DFT results

At the PW91 level, Sr2HfTiO6 (Fm-3m) (remark: doubtful: the cell and its end members may not have kept one structure) shows an energy of mixing from SrTiO3 and SrHfO3 in the Pm-3m structure of 4.528 meV/atom.